a-InGaZnO₄ at a low density of 5.24 g/cm³, In atom (bonded to 5 O; to 6 O without the defect; 3.78 Å from the defect) at an O vacancy (charge +2; the missing O was bonded to 2 In and 1 Zn; nearest metals In at 2.0 Å, In at 2.1 Å, Zn at 2.3 Å, Ga at 3.1 Å and Zn at 3.2 Å) / LAK on r2SCAN geometries (remark: such values missed their lab check, which had only other elements; a learned potential made the glass; includes a lasting rearrangement of the glass) / ¹¹⁵In C_Q: -145 MHz